Calculated properties

Calculations on Np₂N₂Se (P3̄m1, trigonal) with DFT (r2SCAN) yield a me* of 3.00 mₑ.
With r2SCAN+rVV10, we obtain for Hg₃Rb₂Se₄ (Ibam, orthorhombic) a me* of 0.22 mₑ.
Calculations on iron(III) borate (P2₁/c, monoclinic) with r2SCAN+U yield a me* of 37.00 mₑ.
Calculations on CuSbF₇ (Imma, orthorhombic) with DFT (r2SCAN) yield a me* of 8.40 mₑ.
Calculations on C₁₃H₁₇ClN₄O (P1̄, triclinic) with r2SCAN+rVV10 yield a me* of 12.00 mₑ.
Calculations on CaBaTe₂ (I4₁/amd, tetragonal) with r2SCAN+rVV10 yield a me* of 0.40 mₑ.
With r2SCAN+U, we obtain for W₂FeYO₈ (P1̄, triclinic) a me* of 5.50 mₑ.
Calculations on C24H22O4 (P-1) with r2SCAN+rVV10 yield a me* of 3.50 mₑ.
Calculations on Mg₂K₂Se₂S (C2/m, monoclinic) with r2SCAN+rVV10 yield a me* of 0.29 mₑ.
Calculations on Pa₃BiRb₄O₁₂ (Im3̄m, cubic) with DFT (r2SCAN) yield a me* of 0.69 mₑ.
Calculations on RbScSe₂O₇ (R3̄m, rhombohedral) with DFT (r2SCAN) yield a me* of 2.00 mₑ.
With r2SCAN+rVV10, we obtain for RbPuI4 (C2/m) a me* of 7.30 mₑ.